Computed values

wurtzite InN in P63mc, (10-10) surface, 12.3 Å film; LDA; IP: 5.45 eV